First-principles data

## Ga6AsP3Sb2 (space group P1)
PBEsol+D3 results
formation energy from the elements: -0.26 eV atom⁻¹